Calculated properties

r2SCAN+rVV10 gives orthorhombic Nb2CN in Imm2 a calculated energy gap of 0.00 eV. HSE06@PBE predicts that GaAl2InO6 in Cm (+2% biaxial strain in the (001) plane) has a calculated energy gap of 3.67 eV. PBE predicts that tetragonal Hf2PtNiGe2 in P-4m2 ((001) in-plane biaxial strain of +2%) has a calculated energy gap of 0.30 eV. rSCAN predicts that tetragonal NbNi9Ga2 in P4/mmm has a calculated energy gap of 0.00 eV.